{"compound": "GaH3(NH3) → GaH2(NH3) + H (gas phase)", "method": "ωB97M-V//ωB97X-D3(BJ)", "remark": "not checked against measurements", "BDE at 0 K [eV]": 3.55}
{"compound": "NbOCl → NbCl + O (gas phase)", "method": "B2GP-PLYP-D3(BJ)//ωB97X-D3(BJ)", "remark": "not checked against measurements", "BDE at 0 K [eV]": 7.73}
{"compound": "the gas-phase dissociation MoO(NMe2) → Mo(NMe2) + O", "method": "B2GP-PLYP-D3(BJ)//ωB97X-D3(BJ)", "remark": "not checked against measurements", "BDE at 0 K [eV]": 6.90}
{"compound": "gas-phase dissociation Zr(SiMe3)Cl3 → ZrCl3 + SiMe3", "method": "B2GP-PLYP-D3(BJ)//ωB97X-D3(BJ)", "remark": "not checked against measurements", "BDE at 0 K [eV]": 2.53}
{"compound": "gas-phase dissociation SnF4(thf) → SnF4 + THF", "system": "thf: tetrahydrofuran", "method": "ωB97M-V//ωB97X-D3(BJ)", "remark": "not checked against measurements", "BDE at 0 K [eV]": 1.08}
{"compound": "gas-phase dissociation BCl(NEt2) → BCl + NEt2", "method": "CCSD(T)//ωB97X-D3(BJ)", "remark": "not checked against measurements", "BDE at 0 K [eV]": 3.55}
{"compound": "gas-phase dissociation SiMe(OEt) → SiMe + OEt", "method": "PBE0-D3(BJ)//ωB97X-D3(BJ)", "remark": "not checked against measurements; a structure keeps a stray imaginary mode", "BDE at 0 K [eV]": 4.45}
{"compound": "gas-phase dissociation Ni(CO)2(CNMe) → Ni(CO)2 + CNMe", "system": "CNMe: methyl isocyanide", "method": "r2SCAN-D4//ωB97X-D3(BJ)", "remark": "not checked against measurements", "BDE at 0 K [eV]": 1.85}